Calculated properties

PbSb2O6-type SrSb2O6 in P-31m by r²SCAN, averaged at 300 K => direction-averaged hole mass 5.27 m₀
CuKMnS2 in #119 by r²SCAN, averaged at 300 K => direction-averaged hole mass 1.40 m₀
CuSe2Br in P21/c by a calculation of effective masses (r²SCAN on HSE06+D3's structure, without spin-orbit coupling) => direction-averaged hole mass 1.58 m₀, electron DOS mass 3.53 m₀, electron effective mass in the lightest direction 1.35 m₀, largest principal value of the conduction-band effective mass tensor 5.19 m₀, vertical energy gap from the conduction band edge to the next band up 0.77 eV, DOS effective mass md* for holes 2.74 m₀
cesium silver bismuth bromide double perovskite by r²SCAN+rVV10, averaged at 300 K => direction-averaged hole mass 0.41 m₀
PbYCuSe3 in Cmcm by r²SCAN, averaged at 300 K => direction-averaged hole mass 1.05 m₀
BrMoSe3Ta in #156 by r²SCAN+D4, averaged at 300 K => direction-averaged hole mass 1.24 m₀
CdI4Sn in #51 by r²SCAN, averaged at 300 K => direction-averaged hole mass 0.44 m₀
elpasolite Cl6Cs2NaSb by r²SCAN, averaged at 300 K => direction-averaged hole mass 2.694 m₀